ordered Ge0.5Si1.5C3 (space group Cm, No. 8), under biaxial strain of -2% in the (001) plane by DFT (PBE) -> atomic volume 10 Å3/atom